Calculated properties

When Al2CS (P3m1, No. 156) is calculated with DFT (LDA) (remark: doubtful), the hole mass (harmonic mean over directions) is 0.528 m_e.

When PdAsP (Cc, No. 9) is calculated with DFT (LDA) (remark: doubtful), the hole mass (harmonic mean over directions) is 0.684 m_e.

When ScSbSe2Te (R3m, No. 160) is calculated with DFT-r2SCAN, the hole mass (harmonic mean over directions) is 0.176 m_e.

When SnSi2Ge3 (Imm2, No. 44) is calculated with DFT-r2SCAN, the hole mass (harmonic mean over directions) is 0.112 m_e.

We ran DFT-r2SCAN on BeAlGaO4 (P21/m, No. 11) and found that its hole mass (harmonic mean over directions) is 2.625 m_e and its energy of mixing from BeGa2O4 and BeAl2O4 in the P21/m structure is 6.259 meV/atom.

We ran vdW-DF-C09 on CrOCl (Pmmn) and found that its hole mass (harmonic mean over directions) is 0.742 m_e and its largest spin moment on one atom is 2.848 μB.

When ordered W0.5Mo0.5Se2 (Pmmn, No. 59) is calculated with GLLB-SC, the hole mass (harmonic mean over directions) is 0.950 m_e.

When ordered CdSe0.25S0.75 (P-43m, No. 215) is calculated with PBE+D4, the hole mass (harmonic mean over directions) is 0.241 m_e, the shear modulus (Hill average) is 14.85 GPa, the Young's modulus (Hill average) is 40.89 GPa, the energy of mixing from CdSe and CdS in the F-43m structure is 4.589 meV/atom, the Poisson's ratio (Hill average) is 0.377 and the longitudinal speed of sound in a polycrystal is 3.906 km/s.

We ran PBE+D3(BJ) on MoSeTe (R3m, No. 160) and found that its hole mass (harmonic mean over directions) is 1.042 m_e, its shear modulus (Hill average) is 40.06 GPa, its Young's modulus (Hill average) is 96.71 GPa, its elastic constant C11 is 162.1 GPa and its elastic constant C12 is 37.43 GPa.

We ran optB88-vdW on a sheet of 3R-MoSe2 (R3m) (4 layers) and found that its hole mass (harmonic mean over directions) is 0.963 m_e.

When HgZn2Te3 (P3m1, No. 156) is calculated with DFT (LDA) (remark: doubtful: the gap is so narrow that the bands may be inverted), the hole mass (harmonic mean over directions) is 0.081 m_e.

When SnGeSSe (Pmc21, No. 26) is calculated with DFT (LDA), the hole mass (harmonic mean over directions) is 0.372 m_e.

When Mg2CdZnO4 (P3m1, No. 156) is calculated with DFT-PBE, the hole mass (harmonic mean over directions) is 0.973 m_e, the shear modulus (Hill average) is 34.22 GPa, the Young's modulus (Hill average) is 93.00 GPa, the elastic constant C11 is 156.6 GPa and the elastic constant C12 is 84.25 GPa.

When NaLiCO3 (C2/m, No. 12) is calculated with r²SCAN+D3(BJ) (remark: doubtful), the hole mass (harmonic mean over directions) is 2.451 m_e.

We ran optB88-vdW on SnPbGe2Se4 (Pm, No. 6) and found that its hole mass (harmonic mean over directions) is 0.368 m_e.

We ran PBE+D3(BJ) on a two-dimensional crystal of CdCl2 (R-3m, No. 166) (5L) (remark: doubtful) and found that its hole mass (harmonic mean over directions) is 4.879 m_e.

When In2AlGaS6 (R3) is calculated with DFT-PBE, the hole mass (harmonic mean over directions) is 0.685 m_e, the shear modulus (Hill average) is 28.16 GPa, the Young's modulus (Hill average) is 75.55 GPa, the highest zone-centre vibration of the computed cell is 343.2 cm⁻¹, the energy of mixing from InGaS3 and InAlS3 in the R32 structure is -0.855 meV/atom and the Poisson's ratio (Hill average) is 0.341.

When Cu3In2AlO6 (C2/m, No. 12) is calculated with DFT-PBEsol (remark: doubtful), the hole mass (harmonic mean over directions) is 2.650 m_e.

Measurements on CdTe (F-43m) find a hole mass of 0.66 m_e (zincblende). We ran RPBE+D3 on zinc-blende CdTe and found that its hole mass (harmonic mean over directions) is 0.170 m_e.

When ordered Hf0.5Zr0.5Cl4 (P2, No. 3) is calculated with optB88-vdW (remark: doubtful), the hole mass (harmonic mean over directions) is 1.895 m_e.

When BaSnF4 (P4/nmm) is calculated with PBE+D3 (remark: doubtful), the hole mass (harmonic mean over directions) is 2.442 m_e.

When InGaAl2O6 (R3) is calculated with PBEsol+D3(BJ) (remark: doubtful), the hole mass (harmonic mean over directions) is 1.634 m_e.

We ran rev-vdW-DF2 on a sheet of TiPt2S2Se4 (Cm) (2 layers) and found that its hole mass (harmonic mean over directions) is 0.308 m_e.

When Li2AlBS4 (I-4, No. 82) is calculated with DFT-PBE, the hole mass (harmonic mean over directions) is 0.595 m_e, the shear modulus (Hill average) is 28.22 GPa, the Young's modulus (Hill average) is 72.61 GPa, the highest zone-centre vibration of the computed cell is 612.6 cm⁻¹, the energy of mixing from LiBS2 and LiAlS2 in the I-42d structure is 22.24 meV/atom and the Poisson's ratio (Hill average) is 0.287.